DFT results

crystal; system; functional; remark; XPS chemical shift of Hf 4f7/2 from the substrate component [eV]
hydroxylated (-111) facet of m-HfO2 bearing 2.3 terminal and 2.3 bridging OH groups plus 2.3 adsorbed H2O per nm²; "surface Hf atom (bonded to 6 O, and to Cl of the adsorbate; 1.9 Å below the adsorbate-free surface's top heavy atom; one of 2 alike) beside reacted SiCl4 (split into Cl3Si (on Hf and O) and Cl (with no bond to the surface)), areal coverage of 0.76 per square nanometer"; PBEsol ΔSCF on r2SCAN+rVV10 geometries; "its lab check passed, but had no case like this; other products may be lower; less sure for a transition metal in a compound"; 0.24